Computed values

With optB86b-vdW, we obtain for calcium silver bismuth antimonide (Ca₄Ag₄Bi₃Sb) [I4mm] a density of states within about 0.4 eV of the Fermi level of 0.119 states/eV per atom.